Formula & Space group & Theory & Remark & Formation energy per atom [eV atom⁻¹] \\
\hline
barium cobalt zinc selenide (Ba2CoZnSe6) & Fm-3m, No. 225 & DFT (r2SCAN) & - & -0.92 \\
lithium chromium hydride (Li3CrH6) & C2/m, No. 12 & vdW-DF2 & doubtful: it includes the strain energy of another functional's geometry & -0.41 \\